1. ordered AlP₀.₅Sb₀.₅ (space group R3m), neutral aluminum monovacancy (next to 1 P and 3 Sb), 28-atom cell: DFT-r2SCAN (remark: doubtful) net spin moment of the cell 0.500 μB, largest spin moment on one atom 0.039 μB
2. Cu4MnCdSn2S8 (space group Amm2): r2SCAN+rVV10 volume 20.5 Å³/atom
3. Mg₂Ge₂AsP₃ (space group C2): SevenNet-0 (machine-learned potential) energy of formation -0.32 eV/atom
4. InGaAlP₃ (space group Imm2), neutral indium monovacancy, 30-atom cell, from the pure elements: DFT-PBE (remark: doubtful: it includes the strain energy of another functional's geometry) defect formation energy 3.47 eV